Q: What does DFT-r2SCAN give for neutral Fe on the Sc site (Fe$_{\mathrm{Sc}}$) in ScFe$_2$SnO$_6$ (space group R3) (40 atoms per supercell)?
A: The mean outward shift of the defect site's first shell of neighbours is -0.023 Å and the largest shift of a host atom is 0.115 Å.

Task: estimate the DFT-r2SCAN result for neutral Hf on the Fe site (Hf$_{\mathrm{Fe}}$) (site 2 of 2) in HfFe$_6$Ga$_6$ (space group Immm) (26 atoms per supercell).
Answer: mean outward shift of the defect site's first shell of neighbours 0.110 Å and largest shift of a host atom 0.183 Å

Q: What does DFT-PBEsol give for a neutral Ni-on-Pu antisite in Pu2Ni2In (space group P4/mbm) (30-atom cell) (remark: not the ground state)?
A: The mean outward shift of the defect site's first shell of neighbours is -0.201 Å and the largest shift of a host atom is 0.309 Å.

Task: estimate the DFT-PBEsol result for a neutral Co vacancy (V$_{\mathrm{Co}}$) in Ta$_2$RuCo$_3$ (space group P6$_3$/mmc) (36 atoms per supercell).
Answer: mean outward shift of the defect site's first shell of neighbours -0.093 Å and largest shift of a host atom 0.145 Å

Q: What does DFT-r2SCAN give for a neutral Ti vacancy (V$_{\mathrm{Ti}}$) (site 1 of 2) in TiNbN$_2$ (space group P2/m) (24 atoms per supercell)?
A: The mean outward shift of the defect site's first shell of neighbours is 0.045 Å and the largest shift of a host atom is 0.164 Å.

Q: What does DFT-r2SCAN give for neutral Fe on the Hf site (Fe$_{\mathrm{Hf}}$) (next to 12 Fe, 3 Hf and 1 Zr) in Hf$_2$ZrTaFe$_8$ (space group P3m1) (36 atoms per supercell)?
A: The mean outward shift of the defect site's first shell of neighbours is -0.032 Å and the largest shift of a host atom is 0.107 Å.

Task: estimate the r2SCAN+D3(BJ) result for a neutral Sb vacancy in LaCu2Sb2S2O4 (space group I4/mmm) (44-atom cell).
Answer: mean outward shift of the defect site's first shell of neighbours 0.407 Å and largest shift of a host atom 0.410 Å

Task: estimate the DFT-PBEsol result for a neutral Ga vacancy (V$_{\mathrm{Ga}}$) (site 1 of 2) in In$_3$GaP$_4$ (space group R3m) (48 atoms per supercell).
Answer: mean outward shift of the defect site's first shell of neighbours -0.187 Å and largest shift of a host atom 0.676 Å

Task: estimate the DFT-r2SCAN result for neutral Mn on the vanadium site (Mn$_{\mathrm{V}}$) in VMnAl$_2$ (space group P4/mmm) (32 atoms per supercell) (remark: doubtful).
Answer: mean outward shift of the defect site's first shell of neighbours 0.014 Å and largest shift of a host atom 0.046 Å

Task: estimate the DFT-r2SCAN result for neutral Al on the As site (Al$_{\mathrm{As}}$) (site 6 of 6) in GaAl$_2$As$_3$ (space group Pm) (24 atoms per supercell).
Answer: mean outward shift of the defect site's first shell of neighbours 0.083 Å and largest shift of a host atom 0.134 Å

Task: estimate the DFT-HSE06 result for neutral La on the Al site (La$_{\mathrm{Al}}$) (site 2 of 2) in LaBiAl$_2$O$_6$ (space group R3) (40 atoms per supercell).
Answer: mean outward shift of the defect site's first shell of neighbours 0.273 Å and largest shift of a host atom 0.472 Å

Task: estimate the DFT-r2SCAN result for a neutral Hf-on-Sb antisite (next to 3 Hf and 3 Zr) in HfZr3Sb2P2 (space group P3m1) (32-atom cell).
Answer: mean outward shift of the defect site's first shell of neighbours 0.062 Å and largest shift of a host atom 0.066 Å

Task: estimate the DFT-r2SCAN result for neutral Ga on the Au site (Ga$_{\mathrm{Au}}$) (site 2 of 3) in Sr$_2$Au$_4$Zn$_3$Ga (space group P$\bar{4}$m2) (30 atoms per supercell).
Answer: mean outward shift of the defect site's first shell of neighbours -0.049 Å and largest shift of a host atom 0.140 Å

Task: estimate the DFT-r2SCAN result for a neutral S vacancy (V$_{\mathrm{S}}$) (site 2 of 4) in MgZn$_3$S$_2$Se$_2$ (space group P3m1) (64 atoms per supercell).
Answer: mean outward shift of the defect site's first shell of neighbours -0.183 Å and largest shift of a host atom 0.685 Å

Q: What does DFT-HSE06 give for a neutral Bi-on-Sr antisite in SrBi2ZrO6 (space group R3) (40-atom cell)?
A: The mean outward shift of the defect site's first shell of neighbours is 0.000 Å and the largest shift of a host atom is 0.597 Å.

Task: estimate the DFT-r2SCAN result for a neutral O vacancy (site 1 of 5) in Ca4Bi6O13 (space group Amm2) (46-atom cell).
Answer: mean outward shift of the defect site's first shell of neighbours -0.318 Å and largest shift of a host atom 0.341 Å